First-principles data

Calculations on cubic In2Ge2O7 with r2SCAN's harmonic phonons yield a ΔEg(ZPR) at fixed lattice constants with r²SCAN phonons of -448 meV and a phonon-induced bandgap shift ΔEg at T = 300 K (r2SCAN phonons, no thermal expansion) of -552 meV. Calculations on PrZrO2N (P21/c) with HSE06 (remark: without spin-orbit coupling) yield a minimum vertical separation between the two lowest conduction bands near the CBM (HSE06, up to 5 eV) of 0.11 eV. Calculations on Cu16In7SbO32 (C2) with r2SCAN+U yield a shear modulus G of 67 GPa and a Young's modulus of 176 GPa. Calculations on InGa2AlO6 (C2/c) with r2SCAN yield an ion-clamped dielectric constant of 3.65, a frequency of the lowest-lying optic mode at the zone centre of 81 1/cm and a maximum phonon frequency ω_max at Γ (with NAC) of 817 1/cm.